Simulation summary

With r2SCAN-D4//PBE0-D3(BJ), we obtain for the gas-phase reaction LaEt3 + NH3 → LaEt2(NH2) + C2H6 (remark: not checked against measurements) a reaction enthalpy ΔHr at T = 298 K of -107.9 kJ mol⁻¹. With r2SCAN on HSE06 geometries, we obtain for a N_i center in monoclinic zirconia (space group No. 14) (charge -2, spin 1/2, about C1 symmetry, nucleus: Zr with 7 O at 2.08 to 2.40 Å and 1 N at 2.12 Å, 2.12 Å from the atom with the most spin) (remark: this charge is never the stable one; the isotropic part lacks core polarization; in a test radical the isotropic part was over 25% off the all-electron value) an anisotropic component (A∥ − A_iso)/2 of the ⁹¹Zr hyperfine tensor of 0.24 MHz. With binary-encounter-Bethe (BEB) theory on Hartree-Fock orbitals with an ωB97M-V threshold, we obtain for gaseous InMe3(NCMe) (name: (acetonitrile)trimethylindium) (remark: not checked against measurements) a maximum total electron ionization cross section σ_max of 20.1 Å² and an E(σ_max) for electron-impact ionization of 74 eV. Calculations on silicon nitride Si-N scission by HF2⁻ with NH4⁺ (aqueous, cluster model Si(NH2)3-N(SiH3)2) (3 further explicit waters, etchant at 1 mol/L, its parts already together, an alternative to the lowest path found, associative path) with PBE0-D3(BJ)/SMD//B3LYP-D4 (remark: this method missed its lab check; ωB97M-V's Si-N barriers are far below those from measured etch rates) yield a Gibbs free energy barrier at 25 °C (largest rise from the reactants or any preceding minimum) of 106.3 kJ mol⁻¹. Calculations on the gas-phase reaction CH3C(O)OH + cyclo[CH2SiH2CH2SiH2] → CH3SiH2CH2SiH2OC(CH3)O (second reactant: a molecular model of a carbosilane ring of two Si; surface modeled: a low-k organosilicate) with CCSD(T)//ωB97X-D3(BJ) (remark: not checked against measurements) yield a ΔH‡ (298 K, singlet path, vs. separated reactants) of 103.8 kJ mol⁻¹. Calculations on a Rh_i center in corundum (alumina) (net spin 0 μB at charge -1 and 1 μB at charge -2) with DFT (r2SCAN) (remark: the same atoms are lower as another defect; such values missed their lab check) yield a Franck–Condon relaxation energy in charge state -1 after a vertical transition from charge state -2 of 1.59 eV, a SHR in charge state -1, from the geometry of charge state -2 of 40, an effective phonon energy at charge -1, -1/-2 configuration coordinate of 33 meV, an effective phonon energy at charge -2, -1/-2 configuration coordinate of 29 meV and an emission linewidth at 0 K for hole capture by the -2 charge state of 0.65 eV. With r2SCAN on r2SCAN+rVV10 geometries, we obtain for an isolated slab with 2 metal-atom layers built from bulk ferroelectric Pca21 Hf0.5Zr0.5O2 in the (001) orientation (polar axis c, Hf and Zr in alternate planes, with 2 H2O taken up on each face and 1 × (H⁺ taken off on the positive face and H⁺ added on the negative face) per 26 Å² cell) (remark: not checked against measurements; sensitive to the arrangement of H) an E_vac(P+ face) − E_vac(P− face) of -0.18 eV. Calculations on [MoOCl(OH)3(H2O)]⁻(aq) (distorted octahedral, doublet) with B3LYP-D4/C-PCM with no outer waters yield a maximum harmonic vibrational wavenumber of 3836 1/cm. With transition-state theory on r2SCAN+rVV10 (no better than guessing on published processes), we obtain for the initial uptake of bis(cyclopentadienyl)ruthenium after the inhibitor butylphosphonic acid (100 Pa; a layer with a one-molecule gap in each cell wherever it stays, which leaves SiOCH with none) on Cu(111) (bare) versus SiOCH, represented by methylated amorphous SiO2 with 2.8 Si–CH3 and 1.4 OH per nm² (precursor at 10 Pa) (remark: this method missed its lab check on sticking probabilities; first steps on ideal surfaces, not a film's selectivity; one patch of a glass that a learned potential made; the limits are for a further step that takes 1 s or no time; the slab may have a lower form; this approach missed its lab check on selectivity; uptake on Cu(111) is rough; uptake on SiOCH may be too low) a lower limit of log_10[R_uptake(Cu(111))/R_uptake(SiOCH)] at 150 °C of -13.7 and an upper limit of log10 of the uptake rate on Cu(111) over that on SiOCH at 150 °C of -12.1. With optB88-vdW//r2SCAN+rVV10, we obtain for the reaction Ru(chd)(CO)3 → RuC9H8O3* (in which its Ru-C bond parts; Ru(chd)(CO)3 = tricarbonyl(1,3-cyclohexadiene)ruthenium) on clean (111) facet of Pt (1.07 nm² cell) (remark: r2SCAN+rVV10 missed its lab check on barriers; its electronic state is in doubt; the adsorbed molecule has a nearly broken bond; the saddle may be that of another motion) a surface reaction barrier starting from the adsorbed state of 1.81 eV. With DFT (r2SCAN), we obtain for an extra N atom in amorphous Ta4N5 (in one cell, at the most stable site, with nearby atoms Ta 2.11, Ta 2.15, Ta 2.17, Ta 2.19, Ta 2.32 Å away, without zero-point energy) (remark: not checked against measurements; the glass itself settled at a site, which makes this unsure; a most stable site has a host atom moved to another place, and a lower one may have been missed; a learned potential made the glass) a solution energy Es per dissolved atom at the energetically preferred site, from N2 gas of -1.81 eV. With DFT (r2SCAN), we obtain for an In atom (bonded to 4 O at 2.04 to 2.16 Å) in a-In–Ga–Zn–O with cation ratio In:Ga:Zn = 2:1:1 (defect-free, quenched sample 3) (remark: such values missed their lab check, which had only other elements; a learned potential made the glass; the sign means little, as η is near 1) a ¹¹⁵In NMR quadrupolar coupling parameter C_Q of -260 MHz and an EFG asymmetry parameter η of 0.96. Calculations on rutile-structured TiO2 with 2 lanthanum substituted for titanium and 1 missing oxygen atom per 8 formula units (lowest arrangement found, (110) film at -2% biaxial strain, space group P1, the ideal rutile cell's axes a ≤ b, single domain at 0 K and fixed strain) with r2SCAN+rVV10 with PBEsol's Born charges and ε∞ (remark: this method missed its lab check; the rutile cell is probably only metastable; the rutile cell is partly reconstructed; for one orientation of the dopants; undoped rutile TiO2 comes out much too soft) yield a cross-plane relative permittivity εr from the D–E chord between ±1 MV/cm of 13.6, an out-of-plane induced polarization at 1 MV/cm (stiffer sense) of 1.11 μC/cm² and an out-of-plane energy storage density at 1 MV/cm (stiffer polarity) of 0.55 J/cm³. Calculations on O-deficient site (V_O) with 2 H added, close to the a-Al2O3/a-InGaZnO4 interface (0.2 Å into the amorphous InGaZnO4 from interface 1) with DFT (r2SCAN) (remark: one site in one model; a lower structure may be missing; not checked against measurements) yield an E_bind(2 H) referenced to free atoms, positive for binding, q = +2 for both initial and final states of 5.52 eV and an Eb relative to 2 free H atoms (positive if bound), EF at the CBM of a-InGaZnO4 of 5.52 eV. With DFT (PBEsol), we obtain for randomly distributed Si_Ni substitutional defects in dinickel silicide (Ni2Si) (space group No. 62) (6.2 per 100 lattice sites, or 9% of the Ni sites) an RMS atomic displacement from lattice sites of 0.22 Å and a largest principal strain against the perfect crystal at equal volume (in any cell, uncertain by up to 2 points) of 2.9 %. Calculations on the reaction Mo(CO)6 → Mo(CO)5* + CO* at a full inhibitor layer of acetylacetone (enol) (bound by Hacac → C5H7O2* + ½ H2; 2.7 per nm²) on clean (110) facet of W (1.48 nm² cell, gas at 10 Pa) with transition-state theory on r2SCAN+rVV10 (remark: not checked against measurements; from a constrained structure, not a true saddle; other bonds change too; the inhibitors move aside, over an unknown barrier; the top may be a constrained point on the way into the layer; with estimated vibrations) yield an Arrhenius activation energy for reaction from the adsorbed state (250 °C) of 1.66 eV, a log10 of the pre-exponential factor for the reaction from the adsorbed state in s⁻¹ at 250 °C of 10.4, a log10 of the first-order rate constant for reaction of the adsorbed species, in s⁻¹, at 250 °C of -5.6, a log kb (base 10, backward reaction, s⁻¹) at 250 °C of 0.0 and a log10 of forward reaction events per site per second at 250 °C, disregarding the reverse reaction of -14.8. Calculations on the first transition state in the aqueous cleavage of the Si-Si bond of SiH2(OH)-SiH2OH (a cluster model of silicon) by OH⁻ (3 further explicit waters, etchant at 1 mol/L, associative path; at this point: Si-O forms and H transfer) with B3LYP-D4/C-PCM yield a Si–Si distance to the leaving group of 2.349 Å, an unsigned wavenumber of the imaginary mode of 785 1/cm, a length of the forming Si–O bond of 2.533 Å and a bond angle between the attacking and departing groups of 77 °. With HSE06 on r2SCAN geometries, we obtain for an O atom (bonded to 1 In and 3 Zn at 1.94 to 2.20 Å) in indium zinc oxide (amorphous, 1 In per 5 Zn) (defect-free, quenched sample 2) (remark: such values missed their lab check; a learned potential made the glass; the sign means little, as η is near 1) a C_Q(¹⁷O) of 1.88 MHz. With r2SCAN-D4//ωB97X-D3(BJ), we obtain for the gas-phase ion-pair formation e⁻ + PdCp(OH) → Pd(OH)⁻ + Cp⁺ + e⁻ (remark: not checked against measurements; a ground state's spin is unsure) a minimum energy thermochemically required for the reaction at 0 K of 9.34 eV. With optB88-vdW//r2SCAN+rVV10, we obtain for TaCl5 adsorbed on OH-terminated amorphous SiO2 (4.1 OH nm⁻²) (1.45 nm² cell) (remark: not checked against measurements; one patch of a glass that a learned potential made; the slab has a lower form) a molecular ΔE_ads (negative for binding) of -1.18 eV. With transition-state theory on r2SCAN+rVV10, we obtain for the reaction Si2H6(g) → Si2H5* + H* (dissociative adsorption; Si2H5 goes to the Ge atom and H to the Si atom) at two neighbouring rebonded atoms at a step's foot (bare Si and bare Ge) on otherwise H-covered Si(001)-(2×1) with SB steps (rebonded) (4.73 nm² cell) (remark: this method missed its lab check on barriers) a log10 of the surface reaction rate constant in s⁻¹, starting from the adsorbed state, at 800 °C of 11.9 and a log10 of the surface reaction rate constant in s⁻¹, starting from the adsorbed state, at 1000 °C of 12.0. Calculations on dissociative electron ionisation of an isolated CI3 molecule into CI2⁺, atomic iodine and 2 outgoing electrons with r2SCAN-D4//ωB97X-D3(BJ) (remark: not checked against measurements) yield a minimum energy thermochemically required for the reaction at 0 K of 9.92 eV. With DFT (r2SCAN), we obtain for tantalum trialuminide (TaAl3) (space group No. 139) (D022 structure, in shear on (010) along [100], other stresses relaxed) a linear-elastic shear modulus of 148 GPa. Calculations on thermal ALD of IrAl on Al/Ir-terminated IrAl(110) from IrCl(CO)3, then Al(CH3)2Cl, then H2 (doses: 10 Pa for 2 s then 100 Pa for 10 s then 100 Pa for 10 s, with 5 s purges) with a mean-field microkinetic model on rev-vdW-DF2 (worse than guessing on published processes) (remark: this model missed its lab check; growth from the precursor alone may be false; the model has no sink for the precursor's carbon, so any that stays limits growth; saturation is unsure, as dense layers rebuild the surface; self-limited growth, off the film's composition; the amount may depend on the film's assumed reach) yield a net growth per cycle (GPC) of Al at 300 °C of 18 atoms/nm² and a net growth per cycle (GPC) of Ir at 300 °C of 29 atoms/nm². With r2SCAN on r2SCAN+rVV10 geometries, we obtain for a C atom (in C2H5Zn; bonded to 2 H, C and Zn) of the adsorbed product of the step O-H* + ZnEt2 → O-ZnEt* + C2H6 on amorphous InGaZnO4 with 6.9 OH per nm² (coverage 0.86 per nm²) (remark: one small patch, and a learned potential made the glass; the surface is metastable, as it has a lower form; the product may have lower forms) a ground-state Bader charge of C of -0.26 e, a q_Bader(C) with the core hole (hole charge included) of -1.12 e and a screening electrons gained by the adsorbate with the core hole (Bader count, which overstates charge transfer) of 0.18. Calculations on the CH3C(C)CHC(CH3)CHO* + O* → CH3C(C)CC(CH3)CHO* + OH* step on the (10-11) surface of Ru with r2SCAN+rVV10//rev-vdW-DF2 (remark: not checked against measurements) yield a reaction energy relative to isolated adsorbed species, without coadsorbate interactions of 0.25 eV. Calculations on the initial uptake of HfCl4 after the inhibitor butylamine (100 Pa; a layer with a one-molecule gap in each cell wherever it stays) on pair of bare Ru(0001) and, as its reference, amorphous HfO2 with 6.7 OH/nm² (precursor at 10 Pa) with transition-state theory on r2SCAN+rVV10 (no better than guessing on published processes) (remark: this method missed its lab check on sticking probabilities; first steps on ideal surfaces, not a film's selectivity; one patch of a glass that a learned potential made; this approach missed its lab check on selectivity; uptake on Ru(0001) may be too high) yield a log10 of the relative uptake rate on Ru(0001) versus HfO2 at 150 °C of 0.0. With r2SCAN with semicore states, we obtain for an In atom (bonded to 6 O at 2.12 to 2.27 Å) in a-In–Ga–Zn–O with cation ratio In:Ga:Zn = 3:1:1 (defect-free, quenched sample 2) (remark: such values missed their lab check, which had only other elements; a learned potential made the glass) a ¹¹⁵In NMR quadrupolar coupling parameter C_Q of -138 MHz. Calculations on substitutional F at the O site in a-InGaZnO with In:Ga:Zn = 2:1:2 (at an O site originally bonded to Ga at 1.82 Å, Ga at 1.85 Å, Zn at 1.98 Å) with hybrid DFT (HSE06) (remark: a learned potential made the glass; not checked against measurements; one site in one model; includes a lasting rearrangement of the glass) yield a (+/-) transition level below the conduction band of -0.90 eV. Calculations on randomly distributed Hf vacancies in hafnium nitride (HfN) (space group No. 225) (12.0 per 100 lattice sites, or 24% of the Hf sites) with r2SCAN on PBEsol geometries yield an approximate Hf share of the projected DOS at the Fermi level of 77 % and an approximate N share of the projected DOS at the Fermi level of 23 %. Calculations on the ligand transfer F* + AlH(CH3)2 → H* + AlF(CH3)2, which hands H to a top Zn atom (originally bonded to 4 F and 1 O) on fluorinated wurtzite ZnO(10-10), with 11.9 F per nm² (1.34 nm² cell) with HSE06-D3(BJ)//r2SCAN+rVV10 (remark: r2SCAN+rVV10 missed its lab check on barriers; a lower path may exist; the surface is metastable, as it has a lower form) yield an E(TS) − E(adsorbed state) of 0.57 eV, a ΔETS (relative to the separated reactants) of -1.50 eV, an Ea,rev (from the adsorbed products) of 1.10 eV and an overall activation barrier including product desorption (maximum energy increase from any state to a subsequent one) of 1.87 eV. With DFT (PBEsol), we obtain for a 4-atom Ag cluster on Mo(110) (unreacted with the surface) (remark: the same calculation in r2SCAN+rVV10 missed its lab check) an energy of the heaped or upright form less the flat-lying form of 1.05 eV.